Crystal, Space group, experimental value, Method, Remark, Formation energy [eV/atom]
trigonal niobium tungsten ruthenium carbide (NbW3Ru2C3), P3m1, -, HSE06, doubtful: it includes the strain energy of another functional's geometry, 0.08
trigonal Hf2N2Se, P-3m1, -, AM05, doubtful: it includes the strain energy of another functional's geometry, -1.67
orthorhombic ordered Ge0.125Si0.875, Cmm2, -, PET-OMAD-S (machine-learned potential), -, 0.11
cubic rubidium strontium iridium hydride (RbSrIrH6), F-43m, -, SevenNet-l3i5 (machine-learned potential), -, -0.48
LiYS2, I41/amd, -, WC, -, -2.02
scheelite-type SrMoO4, I41/a, formation enthalpy -370.3 kcal/mol (298 K), r²SCAN, -, -2.81
VPd2Au, P4/mmm, -, BLYP, -, -0.21
cubic LaCu4In intermetallic, F-43m, -, HSE06, -, -0.28
Heusler ScCu2Ga, Fm-3m, -, PET-OMAD-S (machine-learned potential), -, -0.41
rhombohedral barium copper arsenide (BaCu4As2), R-3m, -, AM05, -, -0.35
monoclinic ordered In0.25Ga0.75P0.5As0.5, Cm, -, PET-OMAD-S (machine-learned potential), -, -0.31
rhombohedral ordered In0.25Ga0.75P0.25Sb0.75, R3m, -, OFR2, -, -0.19
orthorhombic TiMoZnAl intermetallic, Pmmm, -, r²SCAN, -, -0.28
tetragonal MgBaSbF, P4/nmm, -, WC, doubtful: it includes the strain energy of another functional's geometry, -1.99
WPt2Cu, Pmmm, -, HSE06, -, -0.21
cubic niobium nickel germanide (NbNiGe), F-43m, -, TPSS, -, -0.28
CoAsS4, C2/m, -, rVV10, -, -0.31
In2AlGaS2Te2, Pm, -, vdW-DF3-opt1, -, -0.43
tetragonal strontium lead telluride (Sr3PbTe4), P4/mmm, -, LDA, -, -1.41
tetragonal ordered Cs0.25K0.25Rb0.5LiTe, I4mm, -, PBEsol, -, -1.07
tetragonal calcium zinc oxide (CaZnO2), P4/mmm, -, PBEsol, -, -2.05
orthorhombic sodium titanium selenide (Na2TiSe3), Imm2, -, MACE-MPA-0 (machine-learned potential), -, -1.08
monoclinic BiMgS2I, C2/m, -, PET-MAD-S 1.6 (machine-learned potential), -, -1.00
Zn2AlIn3O8, R-3m, -, PBEsol, -, -1.80
tetragonal SrHf2Pt2 intermetallic, I4/mmm, -, LDA, -, -0.85
monoclinic ordered BaAl1.5Ga0.5Se4, Pm, -, PBEsol, -, -1.24
In3Ga2AsP4, Imm2, -, HSE06, doubtful: it includes the strain energy of another functional's geometry, -0.38
monoclinic potassium actinium scandium selenide (K2AcScSe4), P2/m, -, r²SCAN, -, -1.94
trigonal La2Ag3NiAl2 intermetallic, P3m1, -, PBEsol, -, -0.32
orthorhombic FeAg2SiS4, Fmm2, -, rev-vdW-DF2, doubtful: it includes the strain energy of another functional's geometry, -0.39
orthorhombic ordered Ge0.5Sn0.5S0.75Te0.25, Amm2, -, LDA, doubtful: it includes the strain energy of another functional's geometry, -0.23
Rb2PdHg2Cl8, C2/m, -, r2SCAN+D3(BJ)-ATM, -, -1.31